Q: What does HSE06 give for Na₂AsF₅ (I4mm)?
A: The calculated direct gap E_g,dir is 6.807 eV.